First-principles data

HSE06 with spin–orbit coupling run on Ag2BeSiTe4 (I-4) finished: intrinsic Seebeck coefficient at 900 K = 4 uV/K
HSE06 with spin–orbit coupling run on CaO2H2 (C2/c), n-type carriers finished: Seebeck coefficient (1e+18 cm⁻³ doping, 900 K) = -544 uV/K, Seebeck coefficient (1e+19 cm⁻³ doping, 900 K) = -347 uV/K, Seebeck coefficient (1e+20 cm⁻³ doping, 900 K) = -164 uV/K
r²SCAN run on Ca4TiN4 (P-1), at 300 K finished: single-grain lattice thermal conductivity κl (a axis, 100 nm grain) = 3.6 W/mK, b-axis lattice thermal conductivity of a single 100 nm grain = 3.4 W/mK, κL ∥ c (within one 100 nm grain) = 3.4 W/mK
r²SCAN run on Sr2Li3C6O6N6F (P6_3/m), at T = 300 K finished: ω at 50% κph accumulation = 72 cm-1, ω at 90% κph accumulation = 161 cm-1